Computed values

When P-4m2 AlGaAs2(100) [zincblende (110)] on I-42d CuInSe2(110) is calculated with r2SCAN+rVV10 with HSE06 band edges, the valence offset (film less substrate) is 0.0549 eV and the conduction offset (film less substrate) is 1.06 eV.